When tetrakis(dimethylamido)hafnium adsorbed on a full inhibitor layer of (dimethylamino)trimethylsilane (bound by SiMe3(NMe2) + H* → SiC3H9* + C2H7N; 2.7 per nm²) on a-MoO<sub>3</sub> with 4.1 OH/nm² (Mo native oxide model) (surface cell area 1.46 nm²) is calculated with transition-state theory on HSE06-D3(BJ)//r2SCAN+rVV10 (remark: not checked against measurements; one patch of a glass that a learned potential made; with estimated vibrations), the Arrhenius parameter E<sub>a</sub> of molecular desorption at 250 °C is 0.76 eV, the log10 of the rate coefficient for molecular desorption in s⁻¹ at 150 °C is 10.0, the log10 of the rate coefficient for molecular desorption in s⁻¹ at 250 °C is 11.8 and the log10 of the rate coefficient for molecular desorption in s⁻¹ at 350 °C is 12.9. When an F atom (in F5Mo; bonded to Mo) of the adsorbed product of the step MoF6 → MoF5* + F* on bare Co(0001) (coverage 1.19 per nm²) is calculated with PBEsol ΔSCF on r2SCAN+rVV10 geometries (remark: not checked against measurements; the product may have lower forms), the ΔE<sub>B</sub>(F 1s) relative to Mo-bonded F in MoF<sub>6</sub> gas with the surface's pre-adsorption work function added is -4.57 eV. We ran DD-RSH-CAM on Sb on In's site in InAl7N8 (space group Cm) (an ordered alloy) and found that its most positive stable charge state is 2 e. We ran harmonic transition-state theory on rev-vdW-DF2 on the surface reaction CH<sub>3</sub>C(C)CHC(CH<sub>3</sub>)CO_ads → CH<sub>3</sub>C(C)CHCCH<sub>3</sub>_ads + CO_ads over Ru(0001) (remark: this method missed its lab check on barriers) and found that its 200 °C forward rate constant, log10(k/s⁻¹) is 3.0, its 300 °C forward rate constant, log10(k/s⁻¹) is 4.8, its 400 °C forward rate constant, log10(k/s⁻¹) is 6.2 and its log10(k<sub>rev</sub>/s⁻¹) at 300 °C, per site at unit coverages is 1.0. We ran r2SCAN+rVV10 on single titanium adatom on suspended monolayer PtS<sub>2</sub> (1T polytype) without defects (at the site where it adsorbs) and found that its net Bader charge of Ti is 1.71 e, its Hirshfeld moment on Ti is 0.00 μ_B, its total magnetic moment is 0 μ_B, its nearest-neighbour Ti–S distance is 2.32 angstrom and its nearest-neighbour Ti–Pt distance is 2.59 angstrom. When the reaction O-H* + AlMe2(OiPr) → O-AlMe(OiPr)* + CH4 (AlMe2(OiPr) = isopropoxodimethylaluminium) at a full inhibitor layer of bis(dimethylamino)dimethylsilane (bound by SiMe2(NMe2)2 + H* → SiC4H12N* + C2H7N; 1.8 per nm²) on amorphous Al<sub>2</sub>O<sub>3</sub> with 7.2 OH/nm² (surface cell area 1.11 nm²) is calculated with rev-vdW-DF2//r2SCAN+rVV10 (remark: not checked against measurements; one patch of a glass that a learned potential made; the slab has a lower form), the apparent activation energy relative to the separated reactants is -0.71 eV, the energy barrier with respect to the adsorbed state is 0.97 eV, the TS energy on the inhibited surface relative to that on the uninhibited surface, each at its best site is 0.89 eV, the ΔE, separated reactants → adsorbed products is -2.58 eV and the ΔE, separated reactants → separated products is -2.35 eV. We ran DFT-HSE06 on a substitutional Mg impurity at the Si site (Mg<sub>Si</sub>) in quartz (SiO<sub>2</sub>) (space group P3<sub>2</sub>21) (charge -1, spin 1/2, about C1 symmetry, nucleus: O with 2 Si at 1.61 to 1.62 Å, 2.58 Å from the atom with the most spin) (remark: HSE06, which gave the structure, may spread the hole too far) and found that its isotropic hyperfine parameter a for ¹⁷O is -2.05 MHz, its axial component of the ¹⁷O hyperfine tensor, (A∥ − A<sub>iso</sub>)/2 is -9.62 MHz, its ¹⁷O quadrupolar coupling constant C<sub>Q</sub> is -5.27 MHz, its asymmetry of the EFG tensor is 0.45, its site spin magnetisation (Voronoi-cell integration) is 0.050 electrons and its s-orbital spin population in the atom's PAW sphere is 0.001 electrons. When the neutral complex [Ru(C<sub>6</sub>H<sub>4</sub>O<sub>2</sub>)(H<sub>2</sub>O)<sub>4</sub>] in water (octahedral, singlet, ligand bound by 2 phenolic O; ligand, in any protonation state: catecholate) is calculated with ωB97M-V/SMD//B3LYP-D4 with no outer waters, the HOMO energy is -6.658 eV, the lowest unoccupied molecular orbital (LUMO) energy (state may be diffuse) is 0.567 eV, the ΔE<sub>solv</sub> (continuum model) is -205.4 kJ mol⁻¹ and the magnitude of the dipole moment is 15.30 D. We ran detailed balance with unit sticking on r2SCAN+rVV10//rev-vdW-DF2 on SiF<sub>3</sub>CH<sub>3</sub>/t-MoSi<sub>2</sub>(112) (Si-terminated) (remark: the same calculation in rev-vdW-DF2 missed its lab check on binding energies) and found that its base-10 logarithm of the desorption rate constant in s⁻¹ at 200 °C is 12.4, its base-10 logarithm of the desorption rate constant in s⁻¹ at 300 °C is 12.8 and its base-10 logarithm of the desorption rate constant in s⁻¹ at 400 °C is 13.1. We ran DFT-r2SCAN on C (space group Fd-3m) (compressive loading in the [111] direction, uniaxial stress state) and found that its transverse strain perpendicular to the loading direction and to [1-10] at 29% compressive strain is 9.0 % and its transverse strain perpendicular to the loading direction and to [1-10] at 30% compressive strain is 11.7 %. We ran RPBE on r2SCAN geometries on Pb on Zr's site at the I2 stacking fault on (0001) in Zr (space group P63/mmc) (remark: not checked against measurements) and found that its E<sub>seg</sub> at the site nearest the fault plane, negative for binding is -0.331 eV. We ran scalar-relativistic PBE0 on a neutral Al atom interacting with a neutral Ir atom in vacuum (lowest state found, referenced to the free atoms) (remark: not checked against measurements) and found that its interaction energy at a separation of 0.25 Å is 9386.8 eV, its interaction energy at a separation of 0.3 Å is 5992.5 eV, its interaction energy at a separation of 0.35 Å is 4022.6 eV, its interaction energy at a separation of 0.4 Å is 2804.5 eV, its interaction energy at a separation of 0.45 Å is 1997.5 eV and its interaction energy at a separation of 0.5 Å is 1444.3 eV.